According to HISS, a sheet of H2P2ZrO6 (P-3) (2 layers) has a valence band maximum below the vacuum level of 8.57 eV.

According to r2SCAN+rVV10, a neutral S-on-Pt antisite (site 4 of 4) in Pt4SSe5Te2 (P1) (24-atom cell, from the pure elements) has an E_f of 2.38 eV.

According to DFT (PBEsol), Se-site As (As_Se) in RbNa₂TaSe₄ (No. 121) (substituted fraction x = 1/16) has an energy of substitution of 2.43 eV.

According to r2SCAN meta-GGA, Ga-site Al (Al_Ga) in Y₃GaO (No. 63) (substituted fraction x = 1/6) has an a of 3.682 Å, a b lattice parameter of 12.30 Å, a lattice constant c of 9.384 Å, a mean dopant-site bond length (CN = 8) of 3.087 Å and a relative change in volume per atom of 0.395 %.

At the DFT (PBEsol) level, Mo6CoIr (Pm-3) shows a theoretical energy band gap of 0.00 eV.

According to r2SCAN+rVV10, the MgTi(101) surface (No. 129) (13.7 Å thick film) has a work function Φ of 3.67 eV.

According to MACE-MPA-0 (machine-learned potential), the Pd₂Te₃(101̄0) surface (No. 164) (10.6 Å thick film) has an E_surf of 0.31 J m⁻².

At the MACE-MPA-0 (machine-learned potential) level, Cu₄Cd₂HfSnS₈ (No. 38) shows a B0 of 62 GPa.